{"compound": "α-cristobalite SiO2 (101) with silanol number αOH = 4.9 nm⁻² (single silanols)", "system": "C atom (in C6H18N3Si; bonded to 3 H and N; one of 6 alike) of the adsorbed product of the step O-H* + SiH(NMe2)3 → O-Si(NMe2)3* + H2, coverage = 0.61/nm2", "method": "PBEsol ΔSCF on r²SCAN+rVV10 geometries", "remark": "not checked against measurements; the product may have lower forms", "C 1s binding energy shift with respect to C bound to 3 H and one N in gaseous tris(dimethylamino)silane [eV]": 0.01}